Compound	Space group	System	Functional	Remark	Surface energy [J/m²]	experimental value
ScGaO3	C2/m	(100) surface, 18.8 Å film	PBEsol	-	0.6	-
titanium monosilicide (TiSi)	Cmmm	(010) face, 4.1 Å slab	PBE	doubtful: it includes the strain energy of another functional's geometry	1.0	-
Sc2AlN3(100) surface	C2/m	4.6 Å slab	PBEsol	-	3.3	-
MgCu2O3(010) surface	Pmmn	4.8 Å slab	PET-OMat-S (machine-learned potential)	-	1.4	-
In2GaAlSb4(010) surface	Cm	9.1 Å slab	PBE	-	0.4	-
SrSnP(100) surface	P4/nmm	6.5 Å slab	r2SCAN	doubtful: it includes the strain energy of another functional's geometry	0.7	-
Ru2PtNi(110) surface	P4mm	5.7 Å slab	r2SCAN	doubtful: it includes the strain energy of another functional's geometry	2.7	-
silicon(IV) oxide (SiO2)	Pna21	(100) face, 10.2 Å slab	PBE	doubtful: it includes the strain energy of another functional's geometry	2.0	SiO2 (phase not stated): mean surface energy 0.287 J/m² (surface free energy in vacuo)